PBE gives ZnMg5O6 (C2/m) (ε_biax = +2% in the (001) plane) a directional harmonic mean hole mass ⟨1/mh*⟩⁻¹ of 1.671 m_0, an elastic strain energy of 7.877 meV per atom and a ⟨σ∥⟩ (tension positive) of 6.607 GPa.
r2SCAN+rVV10 predicts that Sn3BrI5 (P3m1) has a directional harmonic mean hole mass ⟨1/mh*⟩⁻¹ of 1.344 m_0, a G_VRH of 7.19 GPa, an isotropic Young's modulus in the Voigt–Reuss–Hill (VRH) scheme of 18.65 GPa, an elastic stiffness c11 of 28.99 GPa and an elastic stiffness c12 of 11.43 GPa.
PBE+SOC gives a sheet of SnSSe a directional harmonic mean hole mass ⟨1/mh*⟩⁻¹ of 0.321 m_0.
PBE predicts that Sc3Y2Al3N8 (Cm) (-1.6% biaxial strain in the (010) plane) has a directional harmonic mean hole mass ⟨1/mh*⟩⁻¹ of 1.050 m_0, an elastic strain energy of 6.072 meV per atom and a ⟨σ∥⟩ (tension positive) of -5.364 GPa.
LDA gives AlScYN3 (Cm) (+1% [010] uniaxial strain) (remark: doubtful: the gap is so narrow that the bands may be inverted) a directional harmonic mean hole mass ⟨1/mh*⟩⁻¹ of 0.420 m_0.
r²SCAN gives Cd3ZnTe4 (Cm) (-1.5% biaxial strain in the (001) plane) a directional harmonic mean hole mass ⟨1/mh*⟩⁻¹ of 0.266 m_0, an elastic strain energy of 3.087 meV per atom and a ⟨σ∥⟩ (tension positive) of -0.909 GPa.
PBEsol predicts that ilmenite NaSbO3 (R-3) (ε_biax = +1% in the (0001) plane) (remark: doubtful) has a directional harmonic mean hole mass ⟨1/mh*⟩⁻¹ of 4.501 m_0.
rVV10 predicts that GaScO3 (Cm) (ε_biax = -2.4% in the (010) plane) (remark: doubtful) has a directional harmonic mean hole mass ⟨1/mh*⟩⁻¹ of 1.992 m_0.
PBE gives Ga6AlInP8 (Pm) (+1.6% uniaxial strain along [010]) a directional harmonic mean hole mass ⟨1/mh*⟩⁻¹ of 0.215 m_0, an elastic strain energy of 2.045 meV per atom and a uniaxial stress (+ tensile, − compressive) of 1.893 GPa.
r²SCAN gives Zn5S3Se2 (Cm) (+3% [001] uniaxial strain) a directional harmonic mean hole mass ⟨1/mh*⟩⁻¹ of 0.361 m_0, an elastic strain energy of 6.474 meV per atom and a uniaxial stress (+ tensile, − compressive) of 3.410 GPa.
PBE predicts that AlLi3H6 (R-3) has a directional harmonic mean hole mass ⟨1/mh*⟩⁻¹ of 1.048 m_0.
PBEsol predicts that HgMgSeTe (R3m) (remark: doubtful: the gap is so narrow that the bands may be inverted) has a directional harmonic mean hole mass ⟨1/mh*⟩⁻¹ of 0.078 m_0.
PBEsol predicts that Zr2SrBaO6 (Pmm2) (-3% strain along the [100] axis, no transverse cell relaxation) (remark: doubtful) has a directional harmonic mean hole mass ⟨1/mh*⟩⁻¹ of 1.592 m_0.
PBE gives a 2D form of Zr2S2SeTe (remark: doubtful: the gap is so narrow that the bands may be inverted) a directional harmonic mean hole mass ⟨1/mh*⟩⁻¹ of 0.252 m_0.
PBEsol gives thortveitite-type In2Ge2O7 a directional harmonic mean hole mass ⟨1/mh*⟩⁻¹ of 1.215 m_0.
PBE+D3(BJ) gives CdSSe4 (Pmn2_1) a directional harmonic mean hole mass ⟨1/mh*⟩⁻¹ of 0.394 m_0.
PBEsol gives InScO3 (P63/mmc) (remark: doubtful) a directional harmonic mean hole mass ⟨1/mh*⟩⁻¹ of 0.668 m_0.
rVV10 predicts that h-BN (P63/mmc) (remark: doubtful) has a directional harmonic mean hole mass ⟨1/mh*⟩⁻¹ of 1.167 m_0.
vdW-DF gives a sheet of Mg2SnSe6S (remark: doubtful) a directional harmonic mean hole mass ⟨1/mh*⟩⁻¹ of 3.734 m_0.
LDA predicts that a sheet of CuSbBr4 has a directional harmonic mean hole mass ⟨1/mh*⟩⁻¹ of 0.900 m_0.
AM05 predicts that PbZrSr2O6 (P4/mmm) (remark: doubtful) has a directional harmonic mean hole mass ⟨1/mh*⟩⁻¹ of 1.436 m_0.
r²SCAN gives SnSi5Ge6 (C2) a directional harmonic mean hole mass ⟨1/mh*⟩⁻¹ of 0.143 m_0, a G_VRH of 57.92 GPa, an isotropic Young's modulus in the Voigt–Reuss–Hill (VRH) scheme of 139.4 GPa, a νH of 0.203 and an empirical Vickers hardness estimate of 8.746 GPa.
PBEsol gives SnGe2Si3N8 (Pm) (under 15 GPa) (remark: doubtful) a directional harmonic mean hole mass ⟨1/mh*⟩⁻¹ of 1.232 m_0.
PBEsol gives NbTaLi2O6 (R3) (ε_biax = -1% in the (0001) plane) a directional harmonic mean hole mass ⟨1/mh*⟩⁻¹ of 1.742 m_0, an elastic strain energy of 2.615 meV per atom and a ⟨σ∥⟩ (tension positive) of -3.378 GPa.
PBE gives zincblende GaAs (F-43m) (+1.5% shear, axes [110] and [001]) a directional harmonic mean hole mass ⟨1/mh*⟩⁻¹ of 0.075 m_0. Experiment gives unstrained GaAs (zinc blende, F-43m) a hole mass of 0.5 m_e.
LDA gives ScGaAlN3 (I4mm) (-2% biaxial strain in the (001) plane) a directional harmonic mean hole mass ⟨1/mh*⟩⁻¹ of 0.269 m_0, an elastic strain energy of 9.951 meV per atom and a ⟨σ∥⟩ (tension positive) of -8.720 GPa.
LDA gives AlLuO3 (R3c) a directional harmonic mean hole mass ⟨1/mh*⟩⁻¹ of 1.771 m_0.
LDA (VWN) predicts that CsKBr2 (P-3m1) has a directional harmonic mean hole mass ⟨1/mh*⟩⁻¹ of 1.340 m_0.
PBEsol+D3 predicts that Al2CS (P3m1) has a directional harmonic mean hole mass ⟨1/mh*⟩⁻¹ of 0.522 m_0.
PBEsol gives ZnMgSe2 (R-3m) (+2% [0001] uniaxial strain) a directional harmonic mean hole mass ⟨1/mh*⟩⁻¹ of 0.536 m_0, an elastic strain energy of 2.851 meV per atom and a uniaxial stress (+ tensile, − compressive) of 2.196 GPa.
PBE predicts that Al2GaSb3 (Imm2) (-1% [010] uniaxial strain) has a directional harmonic mean hole mass ⟨1/mh*⟩⁻¹ of 0.109 m_0, an elastic strain energy of 0.726 meV per atom and a uniaxial stress (+ tensile, − compressive) of -0.765 GPa.
WC gives AlYO3 (R32) (+1.2% [1-100] uniaxial strain) (remark: doubtful) a directional harmonic mean hole mass ⟨1/mh*⟩⁻¹ of 1.679 m_0.